DFT results

We ran r2SCAN+rVV10//rev-vdW-DF2 on COOH adsorbed on the Ru(0001) surface with 1.3 preadsorbed EtCp ligands per nm² (1.59 nm² cell) (remark: the same calculation in rev-vdW-DF2 missed its lab check on clean surfaces) and found that its formation energy relative to H2O(g), CH4(g) and H2(g) is 0.95 eV. When two H at a single O vacancy site in amorphous In Ga Zn oxide with In, Ga and Zn in the atomic ratio 10:1:1 (mean over sites, Fermi level at the conduction band minimum, against ½O2 and ½H2) is calculated with r2SCAN (remark: a learned potential made the glass; not checked against measurements), the formation energy in charge state +2 is 1.55 eV and the formation energy in charge state 0 is 3.87 eV. When SiF* on the Si-terminated RhSi(011) surface (MnP structure type, axes b < a < c) is calculated with optB88-vdW//rev-vdW-DF2 (remark: the same calculation in rev-vdW-DF2 missed its lab check), the formation energy relative to HF(g), SiH4(g) and H2(g) is -1.81 eV. We ran optB88-vdW//rev-vdW-DF2 on CH3N(C)CHCN(CH)CH3 adsorbed on Co(0001) (remark: the same calculation in rev-vdW-DF2 missed its lab check) and found that its formation energy relative to CH4(g), NH3(g) and H2(g) is 7.05 eV. When V_O near the m-ZrO2(001)/a-SiO2 interface (1.5 Å into the monoclinic ZrO2 from interface 1, at a site bonded to 3 Zr, Fermi level at the VBM of monoclinic ZrO2, against O2 molecules) is calculated with r2SCAN (remark: one site in one model; includes a wider rearrangement of the stack; not checked against measurements), the defect formation energy in charge state +2 is 0.86 eV. When SiH2I adsorbed on Si-terminated ZrSi2(021) (axes c < a < b) is calculated with optB88-vdW//rev-vdW-DF2 (remark: the same calculation in rev-vdW-DF2 missed its lab check), the formation energy relative to SiH4(g), HI(g) and H2(g) is -1.93 eV. We ran HSE06 on interstitial O in amorphous InGaZnO4 (cooled at 270 K/ps) (at a site where it rests at charge 0 as a peroxide ion, with O bonded to Ga at 2.10 Å, In at 2.19 Å, Ga at 2.28 Å, and O bonded to In at 2.22 Å, In at 2.24 Å, Fermi level at the conduction band minimum, against ½O2) (remark: a learned potential made the glass; not checked against measurements, and a related check on crystals missed; one site in one model; includes a lasting rearrangement of the glass) and found that its formation energy in charge state -2 is -1.31 eV. We ran DD-PBE0 on an intact N2 molecule in the interstitial space of amorphous In–Ga–Zn oxide (In/Ga/Zn = 5/1/6) (at a site beside a void where it rests at charge 0 as an N2 molecule, with N bonded to no metal, and N bonded to Zn at 2.46 Å, Fermi level at the conduction band minimum, against N2 gas) (remark: a learned potential made the glass; not checked against measurements; without dispersion; one site in one model; includes a lasting rearrangement of the glass) and found that its formation energy in charge state 0 is 1.45 eV. We ran rev-vdW-DF2 on CH3CH2CHC adsorbed on the (110) facet of Al3Ti with Al as the terminating layer (remark: this method missed its lab check) and found that its formation energy relative to CH4(g) and H2(g) is 3.42 eV. When substitutional N on the O site in amorphous Ga-Zn-O (Ga:Zn = 5:1) (at an O site originally bonded to Ga at 1.87 Å, Ga at 1.93 Å, Ga at 1.95 Å, Fermi level at the conduction band minimum, against ½N2 and ½O2) is calculated with HISS (remark: a learned potential made the glass; not checked against measurements, and a related check on crystals missed; one site in one model), the formation energy in charge state +1 is 6.81 eV and the formation energy in charge state -1 is 3.13 eV. We ran rev-vdW-DF2 on CNH adsorbed on the Si-terminated (10-11) surface of hexagonal MoSi2 (remark: this method missed its lab check) and found that its formation energy relative to CH4(g), NH3(g) and H2(g) is 1.48 eV. When CH3CCCCH3 adsorbed on Al/Ni-terminated NiAl(110) is calculated with r2SCAN+rVV10//rev-vdW-DF2 (remark: the same calculation in rev-vdW-DF2 missed its lab check), the formation energy relative to CH4(g) and H2(g) is 5.81 eV. When cyclo[CCHCHCH(O)CHCH] adsorbed on Mo(110) is calculated with optB88-vdW//rev-vdW-DF2 (remark: the same calculation in rev-vdW-DF2 missed its lab check), the formation energy relative to H2O(g), CH4(g) and H2(g) is 4.74 eV. We ran optB88-vdW//rev-vdW-DF2 on atomic H on CH3C-precovered Rh(111) (4.0 CH3C/nm²) (1.01 nm² cell) (remark: the same calculation in rev-vdW-DF2 missed its lab check on clean surfaces) and found that its reaction energy of formation from gaseous H2 is -0.49 eV and its adsorption energy relative to that on the clean surface (positive = destabilized) is -0.03 eV. When CH2N* on Al-terminated θ-CuAl2(001) with 8.2 N* per nm² already present (1.46 nm² cell) is calculated with r2SCAN+rVV10//rev-vdW-DF2 (remark: the same calculation in rev-vdW-DF2 missed its lab check on clean surfaces; the surface itself rearranges; the layer rearranges into a higher form than its reference, and a lower one may exist; the search may have missed a lower arrangement of the layer; may include a further rebuilding of the surface), the formation energy relative to CH4(g), NH3(g) and H2(g) is 0.20 eV and the adsorption energy relative to that on the clean surface (positive = destabilized) is -0.44 eV. When interstitial O in amorphous In-Ga-Zn oxide (In:Ga:Zn = 2:1:2) (at a site where it rests at charge 0 as a peroxide ion, with O bonded to Zn at 2.10 Å, In at 2.20 Å, In at 2.21 Å, and O bonded to In at 2.28 Å, In at 2.41 Å, In at 2.51 Å, Fermi level at the conduction band minimum, against ½O2) is calculated with HSE06 (remark: a learned potential made the glass; not checked against measurements, and a related check on crystals missed; a single hole may be bound too weakly; one site in one model), the formation energy in charge state -1 is 0.66 eV.